First-principles data

We ran r2SCAN+rVV10 with HSE06 band edges on Ag_Cd in tetragonal AgCd2InS4 in #121 (in the growth regime where the defect forms most readily) and found that its formation energy with Fermi level at valence band top (charge -1) is 1.39 eV.
We ran r2SCAN on the (100) surface of SrCa3Cu in P21/m (ending in Sr over Ca) and found that its work function is 2.78 eV.
When the (10-11) facet of rhombohedral HfNi3 in #166 (terminated by 2 Ni, with 2 Ni and Ni beneath) is calculated with r2SCAN, the work function is 4.64 eV.
When interstitial O in KLi4NbO5 in P-1 (in the growth that favours it most) is calculated with r2SCAN with HSE06 band edges, the formation energy with Fermi level at valence band top (charge +2) is 0.57 eV, the formation energy with Fermi level at valence band top (charge +1) is 1.18 eV, the formation energy with Fermi level at valence band top (charge 0) is 1.84 eV, the formation energy with Fermi level at valence band top (charge -1) is 4.72 eV and the formation energy with Fermi level at valence band top (charge -2) is 7.86 eV.
We ran HSE06 on Al_Sn in stannite Cu2CdSnSe4 in #121 and found that its transition level above valence band (0/-1) is 0.04 eV and its transition level below conduction band (0/-1) is 0.57 eV.
We ran r2SCAN on the (0001) facet of trigonal BaCaAu2In2 in #164 (Ba-terminated, with AuIn beneath) and found that its work function is 2.59 eV.
We ran r2SCAN with HSE06 band edges on Zn on Cu's site in Ca3Cu2Zn2As4 in P-3m1 (in the growth that favours it most) and found that its formation energy with Fermi level at valence band top (charge +1) is 0.50 eV and its formation energy with Fermi level at valence band top (charge 0) is 1.14 eV.
When V_In in orthorhombic InGa2N3 in #36 (reservoirs: phases into which the host would decompose) is calculated with r2SCAN with HSE06 band edges (remark: further charges may be stable), the formation energy with Fermi level at valence band top (charge -3) is 10.84 eV.